First-principles data

- Ba8Sr8HfTi15O48 (space group Imm2): r2SCANh enthalpy of formation -3.46 eV/atom
- tetragonal Rb₄SBr₂ (space group No. 141): r2SCAN+rVV10 enthalpy of formation -1.61 eV/atom
- orthorhombic Ba₂HfO₄ (space group No. 55): r2SCAN+rVV10 enthalpy of formation -3.35 eV/atom
- tetragonal NiZnGa₄ (space group No. 140): r2SCAN+rVV10 enthalpy of formation -0.16 eV/atom
- rhombohedral Mn₃Co₄Ga (space group No. 166): r²SCAN enthalpy of formation -0.18 eV/atom
- rhombohedral BaAlBO₄ (space group No. 146): r²SCAN enthalpy of formation -3.09 eV/atom
- rhombohedral Y₆MoO₁₂ (space group No. 148): r2SCAN+rVV10 enthalpy of formation -3.61 eV/atom
- orthorhombic HfPdAu₂ (space group No. 59): r²SCAN enthalpy of formation -0.65 eV/atom
- monoclinic Ga₈O₅(BO₄)(BO₃)₃ (space group No. 8): HSE enthalpy of formation -2.13 eV/atom
- triclinic Ba₉Nb₁₀O₃₀ (space group No. 2): HSE enthalpy of formation -2.92 eV/atom
- tetragonal Tl₂BiAs (space group No. 122): r2SCAN+rVV10 enthalpy of formation 0.16 eV/atom
- orthorhombic La₂Al₄O₉ (space group No. 55): HSE enthalpy of formation -3.24 eV/atom
- orthorhombic DyMn₂O₅ (space group No. 55): r2SCAN+U enthalpy of formation -2.69 eV/atom
- hexagonal YHf₂B₆ (space group No. 191): r²SCAN enthalpy of formation -0.94 eV/atom
- tetragonal Sr₁₅Ge₁₆IrO₄₈ (space group No. 121): r²SCAN enthalpy of formation -2.30 eV/atom
- rhombohedral AlSiTe (space group No. 166): r²SCAN enthalpy of formation -0.31 eV/atom